DFT results

Calculations on an isolated neutral C–O atom pair (lowest electronic state found, spin-unrestricted) with scalar-relativistic r2SCAN yield a ⟨S^2⟩ at 0.05 Å separation of 2.02, a ⟨S^2⟩ at 0.07 Å separation of 0.00, a ⟨S^2⟩ at 0.1 Å separation of 0.00, a ⟨S^2⟩ at 0.125 Å separation of 0.00, a ⟨S^2⟩ at 0.15 Å separation of 0.00 and a ⟨S^2⟩ at 0.2 Å separation of 0.00.

Calculations on the perfect screw dislocation in Si (No. 227) (Burgers vector 1/2⟨110⟩, line along ⟨110⟩, core structure: shuffle set, in the middle of a six-membered ring, dipole array with cores 19 Å apart) with dielectric-dependent r2SCAN hybrid on r2SCAN geometries (remark: the same calculation in r2SCAN missed its lab check; the lowest core is split in two, so its energy depends on the cell) yield a relative core energy ΔE$_{core}$ (vs the r2SCAN ground-state core) of 0.254 eV/Å.

With HSE06 on r2SCAN geometries, we obtain for a Ga atom (bonded to 4 O; 3.28 Å from the defect) at an O vacancy holding one H (charge -1; as H on metal; the missing O was bonded to 1 In, 1 Ga and 1 Zn; nearest metals Zn at 1.5 Å, Ga at 2.0 Å, In at 2.8 Å, In at 3.2 Å and Ga at 3.3 Å) in amorphous phase of InGaZnO$_4$ (270 K/ps quench) (remark: such values missed their lab check; a learned potential made the glass; it may ionize in a larger cell; metals trap two of the electrons, and in HSE06 such forms are almost never as stable as charge +1) a ⁷¹Ga NMR quadrupolar coupling parameter C_Q of -23.6 MHz.

With r2SCAN+rVV10, we obtain for oxygen-deficient Bi-doped rutile TiO$_2$ (2 Ti-site Bi and 1 O vacancy in 16 f.u.) (lowest arrangement found, stress-free, space group Cm, the ideal rutile cell's axes a ≤ b) (remark: this method missed its lab check; the rutile cell can't hold a distortion that may lower it; the cell is polar, so this may be a frozen ferroelectric's response; undoped rutile TiO2 comes out much too soft) a soft-mode wavenumber along a of 53 1/cm, a frequency of the soft mode polarized along b of 53 1/cm, a soft-mode frequency ω$_s$ in the c direction of 53 1/cm, a soft-mode fraction of the ionic dielectric constant along a of 0.11, a soft-mode fraction of the ionic dielectric constant along b of 0.11 and a fraction of the c-axis ionic permittivity due to the soft mode of 0.47.

Calculations on perovskite CaTiO3 with 2 La for Ca and 1 Ca vacancy in 8 formula units (lowest arrangement found, stress-free, space group Pmm2, pseudocubic axes a ≤ b ≤ c) with DFT (LDA) (remark: the same calculation in PBEsol on the r2SCAN+rVV10 structure missed its lab check) yield a clamped-ion permittivity ε$_∞$,a of 6.03, a bb component of the electronic dielectric tensor of 6.29 and a cc component of the high-frequency dielectric tensor ε$_∞$ of 5.92.

Calculations on gaseous Ga(OH) (name: hydroxogallium) with PBE0-D3(BJ)//ωB97X-D3(BJ) (remark: not checked against measurements) yield a vertical ionization energy of 9.56 eV and an adiabatic ionization energy (AIE) of 9.49 eV.

Calculations on the reaction Ti(C6H6)* → Ti(cyclo[CCHCHCHCHCH])* + H* on Si-terminated C54-TiSi2(111) with RPBE//rev-vdW-DF2 (remark: the barrier may be too low, as DFT didn't follow the whole path) yield a forward activation barrier from the adsorbed reactant of 2.08 eV.

With DFT-r2SCAN, we obtain for an O atom (bonded to 2 Ga and 1 Zn; 2.96 Å from the defect) at an O vacancy (charge +2; the missing O was bonded to 2 Ga and 1 Zn; nearest metals Zn at 2.6 Å, Ga at 2.9 Å, Ga at 3.0 Å, Ga at 3.1 Å and Ga at 3.2 Å) in a-GaZnO (Ga:Zn = 2:1) (remark: such values missed their lab check; a learned potential made the glass) a NQCC C_Q for ¹⁷O of 5.58 MHz and an asymmetry parameter η of the electric field gradient tensor of 0.33.

With r2SCAN+rVV10, we obtain for a free-standing (001) slab of monoclinic (P21/c) Hf$_{0.5}$Zr$_{0.5}$O$_2$ with 4 cation layers (Hf and Zr in alternate planes, in-plane lattice relaxed, with areas as cut, bare) (remark: not checked against measurements; the film left that phase as it relaxed, and what it became depends on the search) a mean QTAIM charge of the cations in cation plane 1 from the surface (top and bottom averaged) of 2.61 e and a mean QTAIM charge of the cations in cation plane 2 from the surface (top and bottom averaged) of 2.64 e.

Calculations on a surface O atom (bonded to H and 2 Al, and to Ga of the adsorbate; donating 2 H bonds to O; 0.1 Å above the adsorbate-free surface's top heavy atom) beside intact adsorbed GaMe3 on hydroxyl-covered (0001) face of alpha-Al$_2$O$_3$ bearing 15.3 bridged OH groups per square nanometre (coverage 0.73 per nm²) with r2SCAN on r2SCAN+rVV10 geometries yield a ground-state Bader charge of O of -1.48 e and a Bader charge of O with the core hole (hole charge included) of -1.10 e.

Calculations on an extra Ca atom in fluorosilicate glass (SiOF) with 7% F (Fermi level at mid-gap) with HSE06 on r2SCAN geometries (remark: not checked against measurements; the glass is a bond-switching model) yield a thermodynamically stable charge state of 2 e.

With scalar-relativistic r2SCAN, we obtain for an isolated pair of neutral Cl and Y atoms (lowest electronic state found, spin-unrestricted) a ⟨S^2⟩ at 1.1 Å separation of 1.01, a ⟨S^2⟩ at 1.2 Å separation of 6.00, a ⟨S^2⟩ at 1.3 Å separation of 2.00, a ⟨S^2⟩ at 1.4 Å separation of 0.00, a ⟨S^2⟩ at 1.5 Å separation of 0.00 and a ⟨S^2⟩ at 1.6 Å separation of 0.00.